Q: What does DFT (PBEsol) give for Mo on Ta's site at the 1/2⟨111⟩ screw dislocation in Ta [Im-3m] (Burgers vector 1/2⟨111⟩, line along ⟨111⟩, one defect per 8.5 Å of line)?
A: The Mo nearest-neighbour distance in bulk is 2.79 Å and the q_Löwdin(Mo), bulk is 0.08 e.

Task: estimate the r2SCAN meta-GGA result for molybdenum interstitial in amorphous CaMgSi2O6 (charge +4 e, most stable site in each amorphous cell, cell-averaged) (remark: this method missed its lab check; a learned potential made the glass).
Answer: nearest-neighbor distance of Mo 1.95 Å